Simulation summary

Q: What does DFT (r2SCAN) give for Zr2As2TeSe (011) in Imm2 (terminated by Te over As and, on the other side, terminated by Se over As)?
A: The mean surface energy is 0.43 J/m² and the mean tensile surface stress averaged over directions is 1.0 N/m.